We ran DFT (PBEsol) on Y3RhAl3Ge2 [P-62m] and found that its stiffness matrix element C33 is 195.1 GPa, its stiffness matrix element C44 is 99.43 GPa, its isotropic Poisson ratio (VRH) is 0.207, its speed of sound (longitudinal, polycrystalline) is 5.914 km/s, its v_t (polycrystal) is 3.593 km/s and its Debye characteristic temperature from elastic data is 441.4 K.
When ordered Al₀.₂₅Ga₀.₇₅OF [No. 187] is calculated with DFT (PBEsol), the stiffness matrix element C33 is 410.5 GPa, the stiffness matrix element C44 is 50.09 GPa, the isotropic Poisson ratio (VRH) is 0.321, the speed of sound (longitudinal, polycrystalline) is 7.380 km/s, the v_t (polycrystal) is 3.790 km/s and the Debye characteristic temperature from elastic data is 561.6 K.
When BaMg2AgAu [I4mm] is calculated with DFT (PBEsol), the stiffness matrix element C33 is 67.68 GPa, the stiffness matrix element C44 is 21.01 GPa, the ħω_p (directional average) is 4.683 eV, the ħω_p,ab is 4.806 eV, the free-carrier plasma energy in the c direction is 4.425 eV and the direction-averaged ρλ is 15.57 10⁻¹⁶ Ω m².
We ran rVV10 on TiTeH₂ [No. 166] and found that its stiffness matrix element C33 is 56.84 GPa, its stiffness matrix element C44 is 3.95 GPa and its isotropic Poisson ratio (VRH) is 0.324.
We ran DFT (PBEsol) on ordered Cd₀.₇₅Zn₀.₂₅Se₀.₅Te₀.₅ [No. 156] and found that its stiffness matrix element C33 is 83.44 GPa, its stiffness matrix element C44 is 13.73 GPa, its isotropic Poisson ratio (VRH) is 0.347, its speed of sound (longitudinal, polycrystalline) is 3.486 km/s, its v_t (polycrystal) is 1.687 km/s and its Debye characteristic temperature from elastic data is 182.6 K.
We ran HSE06 hybrid DFT on Ru₂CaSiGe [No. 107] and found that its stiffness matrix element C33 is 153.4 GPa, its stiffness matrix element C44 is 54.11 GPa, its isotropic Poisson ratio (VRH) is 0.258, its speed of sound (longitudinal, polycrystalline) is 5.541 km/s, its v_t (polycrystal) is 3.165 km/s and its Debye characteristic temperature from elastic data is 404.6 K.
We ran DFT (PBEsol) on ordered Ba₀.₅Ca₀.₅LiZn [No. 164] and found that its stiffness matrix element C33 is 25.58 GPa, its stiffness matrix element C44 is 7.76 GPa, its isotropic Poisson ratio (VRH) is 0.323, its speed of sound (longitudinal, polycrystalline) is 3.094 km/s, its v_t (polycrystal) is 1.583 km/s and its Debye characteristic temperature from elastic data is 178.0 K.
We ran DFT (PBEsol) on Sn₂LaSb [No. 123] and found that its stiffness matrix element C33 is 81.09 GPa, its stiffness matrix element C44 is 27.72 GPa, its isotropic Poisson ratio (VRH) is 0.316, its speed of sound (longitudinal, polycrystalline) is 3.568 km/s, its v_t (polycrystal) is 1.852 km/s and its Debye characteristic temperature from elastic data is 206.4 K.
When Sn2NbTe2 [I4/mmm] is calculated with rVV10, the stiffness matrix element C33 is 56.01 GPa, the stiffness matrix element C44 is 11.70 GPa and the isotropic Poisson ratio (VRH) is 0.275.
When ZnTiB [No. 164] is calculated with DFT (PBEsol), the stiffness matrix element C33 is 208.3 GPa, the stiffness matrix element C44 is 38.78 GPa, the ħω_p (directional average) is 3.436 eV, the ħω_p,ab is 3.879 eV, the free-carrier plasma energy in the c direction is 2.304 eV and the direction-averaged ρλ is 17.90 10⁻¹⁶ Ω m².
We ran HSE06 hybrid DFT on VZr₂C₃ [No. 164] and found that its stiffness matrix element C33 is 527.7 GPa, its stiffness matrix element C44 is 201.1 GPa, its isotropic Poisson ratio (VRH) is 0.206, its speed of sound (longitudinal, polycrystalline) is 8.932 km/s, its v_t (polycrystal) is 5.432 km/s and its Debye characteristic temperature from elastic data is 793.7 K.
When Al₄Zn₃Sr [No. 123] is calculated with DFT (PBEsol), the stiffness matrix element C33 is 121.5 GPa, the stiffness matrix element C44 is 48.64 GPa, the isotropic Poisson ratio (VRH) is 0.246, the speed of sound (longitudinal, polycrystalline) is 5.353 km/s, the v_t (polycrystal) is 3.108 km/s and the Debye characteristic temperature from elastic data is 385.6 K.
When CaGeF₆ [No. 148] is calculated with HSEsol+SOC, the stiffness matrix element C33 is 39.20 GPa, the stiffness matrix element C44 is 22.86 GPa, the isotropic Poisson ratio (VRH) is -0.036, the speed of sound (longitudinal, polycrystalline) is 3.189 km/s, the v_t (polycrystal) is 2.294 km/s and the Debye characteristic temperature from elastic data is 296.3 K.
When HfSe [No. 187] is calculated with DFT (PBEsol), the stiffness matrix element C33 is 256.7 GPa, the stiffness matrix element C44 is 140.3 GPa, the isotropic Poisson ratio (VRH) is 0.251, the speed of sound (longitudinal, polycrystalline) is 4.737 km/s, the v_t (polycrystal) is 2.733 km/s and the Debye characteristic temperature from elastic data is 340.1 K.
When InLaSi₂ [No. 164] is calculated with HSE06 hybrid DFT, the stiffness matrix element C33 is 103.8 GPa, the stiffness matrix element C44 is 38.03 GPa, the isotropic Poisson ratio (VRH) is 0.276, the speed of sound (longitudinal, polycrystalline) is 4.659 km/s, the v_t (polycrystal) is 2.591 km/s and the Debye characteristic temperature from elastic data is 299.6 K.
We ran HSE06 hybrid DFT on TaYN₂ [No. 194] and found that its stiffness matrix element C33 is 555.5 GPa, its stiffness matrix element C44 is 185.1 GPa, its isotropic Poisson ratio (VRH) is 0.220, its speed of sound (longitudinal, polycrystalline) is 7.043 km/s, its v_t (polycrystal) is 4.221 km/s and its Debye characteristic temperature from elastic data is 608.6 K.